| Crystal | Symmetry | Case | Method | Largest atomic spin magnetic moment [Bohr magnetons] |
|---|---|---|---|---|
| La4Ni3PtO10 | P-1, #2 | -2% biaxial strain in the (001) plane | HSEsol | 1.709 |